Calculated properties

r2SCAN+rVV10 predicts that the reaction As-Se + HCl → As-Cl + H-Se of one molecule with one As-Se bond in amorphous As2Se3 (at one 2.43 Å bond picked for a low transition state and for a low product, with the attacked As bonded to 3 Se, and the leaving Se to 2 As at an angle of 88° to the bond) (remark: a learned potential made the glass) has a zero-point correction ΔE_ZPE for the intact molecule adjacent to the bond before reaction (vs. isolated molecule and pristine glass) of 0.04 eV and a ΔZPE of reaction (vs. free molecule + bare glass) of 0.04 eV.

r2SCAN+rVV10 predicts that the reaction H2O → OH* + H* (dissociative adsorption) on bare Cu(111) (0.88 nm² cell) has a zero-point vibrational contribution to the activation energy out of the adsorbed precursor state of -0.22 eV, a ZPE correction to the apparent activation barrier, measured from the separated reactants of -0.16 eV, a ZPE correction to the adsorption energy of the unreacted adsorbed state of 0.07 eV and a zero-point vibrational energy (ZPVE) correction to the reaction energy of the product relative to the separated reactants of -0.05 eV.

r2SCAN+rVV10 gives the reaction Sn* + F* + H2O(g) → Sn(OH)* + HF(g) at a top Sn atom (originally bonded to 6 F) on SnF4(001) facet (simulation cell with a 1.65 nm² cross-section parallel to the surface) (remark: not checked against measurements) a reaction energy of the ligand's uptake of 0.01 eV.

PBE0-D3(BJ)//ωB97X-D3(BJ) gives the gas-phase ligand exchange Al(CH3)2Cl + SiH(CH3)3 → AlH(CH3)Cl + Si(CH3)4 (remark: not checked against measurements) an enthalpy of reaction at 298 K of 2.5 kJ/mol.

HSE06 (partly with r2SCAN force constants) + T-matrix and Boltzmann transport gives W on Ga's site in α-Ga2O3 (space group R-3c) (charge +3, no free-carrier scattering, 1e20 defects/cm³, averaged over directions) (remark: the same calculation in r2SCAN missed its lab check on dopants that give free carriers; the defect's scattering is probably a little low) a thermal conductivity (lattice part, 200 K) of 16.7 W/(m·K), a thermal conductivity (lattice part, 400 K) of 8.71 W/(m·K) and a thermal conductivity (lattice part, 600 K) of 6.10 W/(m·K).

PW6B95-D3(BJ)//ωB97X-D3(BJ) predicts that the reactant complex of the gas-phase abstraction TaCl5 + GeH3 → TaCl4 + GeH3Cl (doublet) (remark: not checked against measurements; strong spin-orbit coupling is left out) has a relative enthalpy ΔH at 298 K (isolated reactants taken as zero) of -40.5 kJ/mol.

r2SCAN ΔSCF gives an N atom (bonded to 6 Ti at 2.13 to 2.14 Å; 3.0 Å from the defect's centre; 3.5 Å into the electrode from the electrode's outer plane that the polarization points away from) at an N vacancy (1.1 Å into the electrode from the electrode's outer plane that the polarization points towards) in a stack of orthorhombic Hf0.5Zr0.5O2 sandwiched between two TiN(111) electrodes with 5.6 extra O/nm² (remark: atoms' shifts narrowly missed their lab check; one small model of the interface; the oxide has a head-to-head domain wall) a N 1s BE (vs. E_F, calibrated to one measured line) of 397.09 eV and a ΔE_B(N 1s) relative to the electrode-interior average without the defect of 0.11 eV.

rev-vdW-DF2 gives an ordered monolayer of the phosphonic acid C7H9O3P (R-PO(OH)2 → RPO3H* + H*, R = benzyl, H* on a surface anion) on bare AlN(10-10) surface (4.32 molecules per square nanometre, with 2 in the computational cell) (remark: not checked against measurements; protons moved, so the layer isn't quite the equation's product; the molecules pull a cation off the surface, and may etch it) a ΔE_rxn per molecule (vs uncoated surface + gas, negative if favourable) of -5.91 eV and a ΔE_rxn per unit area (vs uncoated surface + gas, negative if exothermic) of -25.5 eV/nm².

PBEsol ΔSCF on r2SCAN+rVV10 geometries predicts that a Hf atom (in C6H17HfN3; bonded to 3 N and C, and to 2 O of the surface) of the adsorbed product of the step O-Hf(NMe2)3* + O → O-Hf(NMe2)2(NMeCH2)* + OH (earlier: Hf(NMe2)4 binds at O-H and loses NMe2 as HNMe2) on hydroxylated monoclinic HfO2 (-111) facet with 2.3 terminal OH and 2.3 μ-OH groups per nm² (coverage = 0.76/nm2) (remark: its lab check passed, but had no case like this; the product may have lower forms; less sure for a transition metal in a compound) has a XPS chemical shift of Hf 4f7/2 from the substrate component of -0.70 eV.

HSE06 on r2SCAN geometries predicts that an O atom (bonded to 3 In; 2.97 Å from the defect) at an O vacancy (charge +2; the missing O was bonded to 3 In and 1 Zn; nearest metals In at 2.3 Å, In at 2.3 Å, Zn at 2.5 Å, In at 2.5 Å and Ga at 3.4 Å) in amorphous multicomponent oxide with In, Ga and Zn cations in a mole ratio of 3:2:1 (remark: such values missed their lab check; a learned potential made the glass; includes a lasting rearrangement of the glass; the sign means little, as η is near 1) has an electric quadrupole coupling constant C_Q of the O-17 nucleus of -4.26 MHz.

DLPNO-CCSD(T)/CBS//B3LYP-D4 plus ωB97M-V/SMD solvation predicts that the aqueous oxidation of the Si-H bond of SiF3-H by H2O2 with HCl (3 further explicit waters, etchant at 1 mol/L, its parts already together, multistep oxidation) (remark: this method missed its lab check) has a Gibbs free energy of activation ΔG‡ at 25 °C for the greatest climb from the reactants or any previously reached minimum of 93.2 kJ/mol and a lg(k/s⁻¹) per bond from Eyring theory at 25 °C and c(preassociated etchant) = 1 mol/L of -3.5.

r2SCAN predicts that Bi at the [1-10] Σ19 (116) symmetric tilt grain boundary in bcc Mo (solute on the Mo site 2.6 Å away from the interface plane, boundary area of 0.61 nm² per solute atom) (remark: this method missed its lab check) has an energy change on moving the solute from a substitutional site in bulk Mo to the segregation site of -1.89 eV.